Simulation summary

RhSi2O(PO4)3 in P321, #150 / DFT-r2SCAN / Raman shift of the strongest line: 205 cm⁻¹ / area % of the strongest Raman peak: 20 / scattering efficiency of the strongest Raman line: 55 ×10⁻⁹ per cm per sr / Raman efficiency summed over all modes: 270 ×10⁻⁹ per cm per sr / average ion-clamped dielectric constant: 2.72
BaAg2SiSe4 in I-42m, #121 / r²SCAN+rVV10 and r²SCAN / Raman shift of the strongest line: 227 cm⁻¹ / area % of the strongest Raman peak: 59 / scattering efficiency of the strongest Raman line: 1500 ×10⁻⁹ per cm per sr / Raman efficiency summed over all modes: 2500 ×10⁻⁹ per cm per sr / average ion-clamped dielectric constant: 6.63